First-principles data

In3Al2AsN2P2 (Cm); B3LYP (remark: doubtful: it includes the strain energy of another functional's geometry); alloy formation enthalpy from the Cm parent compounds In3Al2N3P2 and In3Al2As3P2: 77.07 meV atom⁻¹